Calculations on a (11-20) slab of rhombohedral magnesium nickel phosphide (MgNi4P2) (R-3m, no. 166) (5.6 Å film) with DFT (r2SCAN) yield a surface energy of 1.5 J/m².

With PET-OMat-S (machine-learned potential), we obtain for the (110) surface of NbNi (P4/mmm) (9.6 Å film) a surface energy of 2.2 J/m².

With DFT (r2SCAN), we obtain for a (11-20) slab of trigonal Ni3Ga2Al intermetallic (P-3m1, no. 164) (8.1 Å film) a surface energy of 1.4 J/m².

With DFT (r2SCAN), we obtain for the (001) surface of Ca4Mg (P-421c) (11.5 Å film) a surface energy of 0.6 J/m².

With hybrid DFT (HSE06), we obtain for CaGeO3 perovskite(001) (Pnma, no. 62) (7.9 Å film) (remark: doubtful: it includes the strain energy of another functional's geometry) a surface energy of 1.2 J/m².

With PET-OMat-S (machine-learned potential), we obtain for tetragonal La2NBi(100) (P4/nmm, no. 129) (7.2 Å film) a surface energy of 0.7 J/m².

With hybrid DFT (HSE06), we obtain for a (001) slab of cubic vanadium copper telluride (V4CuTe8) (F-43m, no. 216) (5.4 Å film) (remark: doubtful: it includes the strain energy of another functional's geometry) a surface energy of 0.3 J/m².

Calculations on a (110) slab of cubic TiIrPdCu intermetallic (F-43m, no. 216) (6.4 Å film) with r2SCAN+SOC (remark: doubtful: it includes the strain energy of another functional's geometry) yield a surface energy of 2.0 J/m².

Calculations on a (100) slab of orthorhombic NbW2 intermetallic (Cmmm, no. 65) (8.0 Å film) with PET-OMAD-S (machine-learned potential) yield a surface energy of 3.7 J/m².

Calculations on a (010) slab of monoclinic zirconium molybdenum silicide (Zr2Mo3Si4) (P2_1/c, no. 14) (13.4 Å film) with r2SCAN+SOC (remark: doubtful: it includes the strain energy of another functional's geometry) yield a surface energy of 2.4 J/m².

With DFT-PBEsol, we obtain for the (101) surface of Sr4IrAu (P4/mmm) (4.2 Å film) a surface energy of 0.5 J/m².

With DFT-PBEsol, we obtain for a (10-10) slab of trigonal Au2Cu3InSn6 intermetallic (P-3m1, no. 164) (11.2 Å film) a surface energy of 0.7 J/m².

With SevenNet-0 (machine-learned potential), we obtain for tetragonal NaLiSeO4(100) (I-4, no. 82) (13.2 Å film) a surface energy of 0.3 J/m².

Calculations on a (101) slab of tetragonal CrRu5Al4 intermetallic (P4/mmm, no. 123) (11.6 Å film) with DFT-PBEsol yield a surface energy of 3.0 J/m².

With DFT-PBEsol, we obtain for the (001) surface of Ir2O2F3 (C2/c) (10.8 Å film) a surface energy of 1.4 J/m².

Calculations on a (101) slab of tetragonal lanthanum silver fluoride (LaAgF4) (P4/mmm, no. 123) (13.2 Å film) with HISS (remark: doubtful: it includes the strain energy of another functional's geometry) yield a surface energy of 0.4 J/m².

Calculations on a (100) slab of orthorhombic silver gallium sulfide (AgGaS2) (Pmn2_1, no. 31) (5.8 Å film) with hybrid DFT (HSE06) yield a surface energy of 0.2 J/m².

Calculations on a (110) slab of tetragonal hafnium zirconium vanadium nitride (HfZr3VN5) (I4mm, no. 107) (4.5 Å film) with DFT (r2SCAN) (remark: not the ground state) yield a surface energy of 1.6 J/m².

With hybrid DFT (HSE06), we obtain for a (110) slab of cubic TaMnCo2 intermetallic (Fm-3m, no. 225) (6.2 Å film) (remark: doubtful: it includes the strain energy of another functional's geometry) a surface energy of 2.7 J/m².

Calculations on a (110) slab of tetragonal scandium zirconium nitride (ScZrN2) (P4/mmm, no. 123) (9.0 Å film) with DFT (r2SCAN) yield a surface energy of 1.5 J/m².

With DFT (LDA), we obtain for the (001) surface of KFeCl4 (P21/c) (9.7 Å film) (remark: doubtful: it includes the strain energy of another functional's geometry) a surface energy of 0.1 J/m².

Calculations on monoclinic RuNiGeSi(100) (P2_1, no. 4) (9.3 Å film) with DFT-PBEsol yield a surface energy of 2.2 J/m².

Calculations on a (100) slab of tetragonal yttrium rhodium gallium silicide (YRh2GaSi) (P4/nmm, no. 129) (6.1 Å film) with r2SCAN+SOC (remark: doubtful: it includes the strain energy of another functional's geometry) yield a surface energy of 1.6 J/m².

With WC, we obtain for tetragonal Ga2GeTe(110) (I-42d, no. 122) (4.2 Å film) (remark: doubtful: it includes the strain energy of another functional's geometry) a surface energy of 0.5 J/m².

With PET-OMat-S (machine-learned potential), we obtain for a (0001) slab of rhombohedral Fe3Ni intermetallic (R-3m, no. 166) (5.7 Å film) a surface energy of 2.5 J/m².

Calculations on the (110) surface of YHOSe (P21/m) (12.5 Å film) with HISS (remark: doubtful: it includes the strain energy of another functional's geometry) yield a surface energy of 1.0 J/m².

With r2SCAN+D3(BJ), we obtain for LiVSi2O6 clinopyroxene(001) (C2/c, no. 15) (9.9 Å film) a surface energy of 1.7 J/m².

Calculations on a (101) slab of tetragonal lanthanum antimonide (La2Sb) (P4/nmm, no. 129) (12.3 Å film) with hybrid DFT (HSE06) (remark: doubtful: it includes the strain energy of another functional's geometry) yield a surface energy of 1.0 J/m².

With r2SCAN+SOC, we obtain for a (110) slab of tetragonal La2ZnIn intermetallic (P4/mmm, no. 123) (13.3 Å film) a surface energy of 0.9 J/m².

With DFT (LDA), we obtain for the (110) surface of Co5InAl4 (P4/mmm) (8.0 Å film) (remark: doubtful: it includes the strain energy of another functional's geometry) a surface energy of 2.3 J/m².

With HSE12s, we obtain for a (100) slab of monoclinic V5Mo7 intermetallic (C2/m, no. 12) (19.4 Å film) (remark: doubtful: it includes the strain energy of another functional's geometry) a surface energy of 3.2 J/m².

With DFT (LDA), we obtain for a (100) slab of monoclinic Ag3Al intermetallic (C2/m, no. 12) (10.0 Å film) (remark: doubtful: it includes the strain energy of another functional's geometry) a surface energy of 1.3 J/m².